Computed values

Formula  Case  Method  Remark  ¹¹⁵In C_Q [MHz]
low-density a-InGaZnO4 (ρ = 5.53 g/cm³)  In atom (bonded to 4 O; 3.28 Å from the defect) at an O vacancy holding one H (charge +1; as H on metal; the missing O was bonded to 1 In, 1 Ga and 2 Zn; nearest metals Ga at 1.9 Å, Zn at 2.0 Å, In at 2.3 Å, Zn at 2.6 Å and Ga at 3.5 Å)  LAK on r2SCAN geometries  such values missed their lab check, which had only other elements; a learned potential made the glass; the sign means little, as η is near 1  181